crystal & symmetry & functional & remark & result \\
\hline
La$_{2}$Al$_{2}$TeSe$_{5}$ & Amm2, no. 38 & r²SCAN+D4 & without LO-TO splitting & ω$_{max}$(Γ) 333 cm^-1 \\
(11-21)-oriented Cs$_{2}$Au$_{6}$Br surface & P-3, no. 147 & r²SCAN+rVV10 & - & surface energy per unit area 0.63 J/m² \\